Calculated properties

[rev-vdW-DF2] Ru(EtCp)2 adsorbed on Al-terminated RuAl(100) (remark: this method missed its lab check on binding energies): adsorption Gibbs free energy ΔG_ads(T, p) at T = 200 °C and p = 10 Pa, harmonic approximation = 0.60 eV, adsorption Gibbs free energy ΔG_ads(T, p) at T = 300 °C and p = 10 Pa, harmonic approximation = 0.88 eV, adsorption Gibbs free energy ΔG_ads(T, p) at T = 400 °C and p = 10 Pa, harmonic approximation = 1.14 eV
[r2SCAN+rVV10//rev-vdW-DF2] Si-terminated MoSi₂(101̄1) slab (hexagonal bulk structure) with MoO₂Cl adsorbed (remark: the same calculation in rev-vdW-DF2 missed its lab check on binding energies): adsorption Gibbs free energy ΔG_ads(T, p) at T = 200 °C and p = 10 Pa, harmonic approximation = -3.61 eV, adsorption Gibbs free energy ΔG_ads(T, p) at T = 300 °C and p = 10 Pa, harmonic approximation = -3.30 eV, adsorption Gibbs free energy ΔG_ads(T, p) at T = 400 °C and p = 10 Pa, harmonic approximation = -3.00 eV
[optB88-vdW//rev-vdW-DF2] SiH₃Cl adsorbed on the Mo(111) surface (remark: the same calculation in rev-vdW-DF2 missed its lab check on binding energies; some starts fell apart, so it may be short-lived): adsorption Gibbs free energy ΔG_ads(T, p) at T = 200 °C and p = 10 Pa, harmonic approximation = -0.72 eV, adsorption Gibbs free energy ΔG_ads(T, p) at T = 300 °C and p = 10 Pa, harmonic approximation = -0.48 eV, adsorption Gibbs free energy ΔG_ads(T, p) at T = 400 °C and p = 10 Pa, harmonic approximation = -0.24 eV
[r2SCAN+rVV10//rev-vdW-DF2] cyclo-C(CHCH₂)CHCHCHCHCH adsorbed on Ru(0001) (remark: the same calculation in rev-vdW-DF2 missed its lab check on binding energies): adsorption Gibbs free energy ΔG_ads(T, p) at T = 200 °C and p = 10 Pa, harmonic approximation = -2.87 eV, adsorption Gibbs free energy ΔG_ads(T, p) at T = 300 °C and p = 10 Pa, harmonic approximation = -2.56 eV, adsorption Gibbs free energy ΔG_ads(T, p) at T = 400 °C and p = 10 Pa, harmonic approximation = -2.24 eV
[RPBE//rev-vdW-DF2] WCl₃ adsorbed on the W(110) surface (remark: the same calculation in rev-vdW-DF2 missed its lab check on binding energies; some starts fell apart, so it may be short-lived): adsorption Gibbs free energy ΔG_ads(T, p) at T = 200 °C and p = 10 Pa, harmonic approximation = -2.77 eV, adsorption Gibbs free energy ΔG_ads(T, p) at T = 300 °C and p = 10 Pa, harmonic approximation = -2.47 eV, adsorption Gibbs free energy ΔG_ads(T, p) at T = 400 °C and p = 10 Pa, harmonic approximation = -2.18 eV
[r2SCAN+rVV10//rev-vdW-DF2] CH3CH2CH2CH3 adsorbed on Ir(211) (remark: the same calculation in rev-vdW-DF2 missed its lab check on binding energies): adsorption Gibbs free energy ΔG_ads(T, p) at T = 200 °C and p = 10 Pa, harmonic approximation = 0.23 eV, adsorption Gibbs free energy ΔG_ads(T, p) at T = 300 °C and p = 10 Pa, harmonic approximation = 0.46 eV, adsorption Gibbs free energy ΔG_ads(T, p) at T = 400 °C and p = 10 Pa, harmonic approximation = 0.69 eV
[rev-vdW-DF2] CH3CH2CH3 adsorbed on Sc/Si-terminated ScSi(010) (axes c < a < b) (remark: this method missed its lab check on binding energies; the program warned about an electronic state): adsorption Gibbs free energy ΔG_ads(T, p) at T = 200 °C and p = 10 Pa, harmonic approximation = 0.68 eV, adsorption Gibbs free energy ΔG_ads(T, p) at T = 300 °C and p = 10 Pa, harmonic approximation = 0.91 eV, adsorption Gibbs free energy ΔG_ads(T, p) at T = 400 °C and p = 10 Pa, harmonic approximation = 1.15 eV
[rev-vdW-DF2] O₂ adsorbed on the Rh(111) surface (remark: this method missed its lab check on binding energies; some starts fell apart, so it may be short-lived): adsorption Gibbs free energy ΔG_ads(T, p) at T = 200 °C and p = 10 Pa, harmonic approximation = -0.48 eV, adsorption Gibbs free energy ΔG_ads(T, p) at T = 300 °C and p = 10 Pa, harmonic approximation = -0.23 eV, adsorption Gibbs free energy ΔG_ads(T, p) at T = 400 °C and p = 10 Pa, harmonic approximation = 0.02 eV
[r2SCAN+rVV10//rev-vdW-DF2] SiF₂/C49-TiSi₂(021) (Si-terminated, a < c < b) (remark: the same calculation in rev-vdW-DF2 missed its lab check on binding energies): adsorption Gibbs free energy ΔG_ads(T, p) at T = 200 °C and p = 10 Pa, harmonic approximation = -1.09 eV, adsorption Gibbs free energy ΔG_ads(T, p) at T = 300 °C and p = 10 Pa, harmonic approximation = -0.84 eV, adsorption Gibbs free energy ΔG_ads(T, p) at T = 400 °C and p = 10 Pa, harmonic approximation = -0.59 eV
[r2SCAN+rVV10//rev-vdW-DF2] C₆H₆ adsorbed on the Cu(111) surface (remark: the same calculation in rev-vdW-DF2 missed its lab check on binding energies): adsorption Gibbs free energy ΔG_ads(T, p) at T = 200 °C and p = 10 Pa, harmonic approximation = 0.28 eV, adsorption Gibbs free energy ΔG_ads(T, p) at T = 300 °C and p = 10 Pa, harmonic approximation = 0.49 eV, adsorption Gibbs free energy ΔG_ads(T, p) at T = 400 °C and p = 10 Pa, harmonic approximation = 0.71 eV
[optB88-vdW//rev-vdW-DF2] HI on the Co/Si-terminated (110) surface of CoSi₂ (remark: the same calculation in rev-vdW-DF2 missed its lab check on binding energies; some starts fell apart, so it may be short-lived): adsorption Gibbs free energy ΔG_ads(T, p) at T = 200 °C and p = 10 Pa, harmonic approximation = 0.49 eV, adsorption Gibbs free energy ΔG_ads(T, p) at T = 300 °C and p = 10 Pa, harmonic approximation = 0.70 eV, adsorption Gibbs free energy ΔG_ads(T, p) at T = 400 °C and p = 10 Pa, harmonic approximation = 0.91 eV
[rev-vdW-DF2] Si₂H₆ on the Co/Si-terminated (100) surface of CoSi (remark: this method missed its lab check on binding energies; some starts fell apart, so it may be short-lived): adsorption Gibbs free energy ΔG_ads(T, p) at T = 200 °C and p = 10 Pa, harmonic approximation = -1.00 eV, adsorption Gibbs free energy ΔG_ads(T, p) at T = 300 °C and p = 10 Pa, harmonic approximation = -0.74 eV, adsorption Gibbs free energy ΔG_ads(T, p) at T = 400 °C and p = 10 Pa, harmonic approximation = -0.48 eV
[r2SCAN+rVV10//rev-vdW-DF2] Ti(CH₃)Cl₃ adsorbate on Al-terminated γ-TiAl (110) (remark: the same calculation in rev-vdW-DF2 missed its lab check on binding energies; the slab's lower magnetic state isn't used): adsorption Gibbs free energy ΔG_ads(T, p) at T = 200 °C and p = 10 Pa, harmonic approximation = -1.03 eV, adsorption Gibbs free energy ΔG_ads(T, p) at T = 300 °C and p = 10 Pa, harmonic approximation = -0.74 eV, adsorption Gibbs free energy ΔG_ads(T, p) at T = 400 °C and p = 10 Pa, harmonic approximation = -0.45 eV
[rev-vdW-DF2] SiH3N(C(CH3)(NCH3))(CH3) adsorbed on Ni/Si-terminated NiSi(111) (remark: this method missed its lab check on binding energies; some starts fell apart, so it may be short-lived): adsorption Gibbs free energy ΔG_ads(T, p) at T = 200 °C and p = 10 Pa, harmonic approximation = -0.68 eV, adsorption Gibbs free energy ΔG_ads(T, p) at T = 300 °C and p = 10 Pa, harmonic approximation = -0.33 eV, adsorption Gibbs free energy ΔG_ads(T, p) at T = 400 °C and p = 10 Pa, harmonic approximation = 0.02 eV
[r2SCAN+rVV10//rev-vdW-DF2] surface-bound Al(N(CH₃)₂)I2 on Al₃Ti (110), Al-terminated (remark: the same calculation in rev-vdW-DF2 missed its lab check on binding energies): adsorption Gibbs free energy ΔG_ads(T, p) at T = 200 °C and p = 10 Pa, harmonic approximation = -1.32 eV, adsorption Gibbs free energy ΔG_ads(T, p) at T = 300 °C and p = 10 Pa, harmonic approximation = -1.02 eV, adsorption Gibbs free energy ΔG_ads(T, p) at T = 400 °C and p = 10 Pa, harmonic approximation = -0.72 eV